r²SCAN gives HfZr5GaSb2 [Amm2] a longest center-to-vertex distance in the Hf coordination polyhedron of 3.330 Å.
r²SCAN gives Hf6Co4Cu5Au [#38] (-1.6% [001] uniaxial strain) a longest center-to-vertex distance in the Hf coordination polyhedron of 2.597 Å and a mean lateral strain ε_lat of 0.537 %.
r²SCAN predicts that HfRh5 [#65] (+3% isotropic strain within the (100) plane) has a longest center-to-vertex distance in the Hf coordination polyhedron of 2.887 Å and an out-of-plane strain normal to (100) of -3.081 %.
r²SCAN gives Y2HfO5 [#63] (+1.2% isotropic strain within the (001) plane) a longest center-to-vertex distance in the Hf coordination polyhedron of 2.161 Å and an out-of-plane strain normal to (001) of -0.791 %.
HSE06 gives BaHfSb2O8 [#12] (+0.75% isotropic strain within the (001) plane) a longest center-to-vertex distance in the Hf coordination polyhedron of 2.088 Å and an out-of-plane strain normal to (001) of -0.415 %.
r²SCAN predicts that Hf2NbAl [#63] has a longest center-to-vertex distance in the Hf coordination polyhedron of 3.302 Å.
r²SCAN gives Hf3Ta2Co2 [#12] (at 4 gigapascals) a longest center-to-vertex distance in the Hf coordination polyhedron of 3.280 Å and a ΔV/V of -2.362 %.
r2SCAN+D3(BJ) gives HfTe5 [Cmcm] (-1.5% uniaxial strain along [100]) a longest center-to-vertex distance in the Hf coordination polyhedron of 2.960 Å and a mean lateral strain ε_lat of 0.414 %.
HSE06+D3 predicts that Hf2Zr2Se7Te [#6] (-0.75% [100] uniaxial strain) has a longest center-to-vertex distance in the Hf coordination polyhedron of 2.877 Å and a mean lateral strain ε_lat of 0.133 %.
r²SCAN predicts that Hf2TiVO8 [#25] (at 4.5 gigapascals) has a longest center-to-vertex distance in the Hf coordination polyhedron of 2.175 Å and a ΔV/V of -2.369 %.
r2SCAN+D3(BJ) predicts that HfZrSe10 [Amm2] has a longest center-to-vertex distance in the Hf coordination polyhedron of 2.746 Å.
HSE06 gives HfZrSi4C6 [#8] (+1% isotropic strain within the (001) plane) a longest center-to-vertex distance in the Hf coordination polyhedron of 2.202 Å and an out-of-plane strain normal to (001) of -1.054 %.
r²SCAN gives Hf2Te [#12] (+1% isotropic strain within the (001) plane) a longest center-to-vertex distance in the Hf coordination polyhedron of 3.789 Å and an out-of-plane strain normal to (001) of -0.720 %.
r2SCAN+D3(BJ) predicts that HfGeSeTe3 [#36] has a longest center-to-vertex distance in the Hf coordination polyhedron of 3.029 Å.
r²SCAN gives Hf2Ti2In [Pmmm] (-2% biaxial strain in the (001) plane) a longest center-to-vertex distance in the Hf coordination polyhedron of 3.405 Å and an out-of-plane strain normal to (001) of 2.172 %.
r2SCAN+D3(BJ) predicts that ordered HfS0.5Te1.5 [#12] (under biaxial strain of +3% in the (100) plane, other dimensions fixed) (remark: doubtful: the result may have an error that comes from the set-up or the analysis) has a longest center-to-vertex distance in the Hf coordination polyhedron of 2.940 Å.